DFT results

A Cl atom (bonded to Ta; Cl-Ta 2.26 Å; one of 2 alike) of intact adsorbed TaCl5 on bare a-InGaZnO₄ surface (coverage 0.86 per nm²) was studied in r2SCAN ΔSCF on r2SCAN+rVV10 geometries (remark: not checked against measurements; one small patch, and a learned potential made the glass; partly dissociated, with a bond stretched by over 18%; a bond of the surface opens), where its Cl 2p3/2 core-electron binding energy shift (ΔCEBE) from Cl attached to Ta by a bond of 2.27 Å in gaseous TaCl₅ equals -0.93 eV, its initial-state part of the Cl 2p3/2 shift (relative to Cl bonded to Ta in gaseous TaCl5, 2.27 Å from its heavy neighbour) equals -0.07 eV and its final-state (screening) part of the Cl 2p3/2 shift (relative to Cl bonded to Ta in gaseous TaCl5, 2.27 Å from its heavy neighbour) equals -0.86 eV.

The reaction Hf(NO3)4 → Hf(NO3)4* (between the inhibitors) at a full inhibitor layer of acetylacetone (enol) (bound by Hacac → C5H7O2* + ½ H2; 2.5 per nm²) on bare Ru(0001) slab (1.57 nm² cell) was studied in optB88-vdW//r2SCAN+rVV10 (remark: not checked against measurements; the adsorbed precursor is ionized, so this holds only at about one per cell; the inhibitors move aside, over an unknown barrier; the top may be a constrained point on the way into the layer), where its activation energy from the adsorbed state equals 0.81 eV.

amorphous-phase CaSi₂ (melt-quenched, atoms at rest) was studied in LDA + Kubo-Greenwood on PBEsol geometries (remark: the same calculation in r2SCAN missed its lab check on glasses; the true value may be far higher, owing to localization; such Si-rich glasses come out far too low; functionals differ widely on it; a learned potential made the glass), where its residual resistivity ρ_0 equals 645 μΩ·cm.

H2O adsorbed on a full inhibitor layer of methoxytrimethylsilane (bound by SiMe3(OMe) → SiC4H11O* + ½ H2; 2.7 per nm²) on bare W(110) slab (1.48 nm² cell) was studied in rev-vdW-DF2//r2SCAN+rVV10 (remark: r2SCAN+rVV10 missed its lab check on layers' densities and losses; some of the layer's molecules broke further as it was packed), where its energy of molecular adsorption, with negative values meaning bound equals -0.35 eV.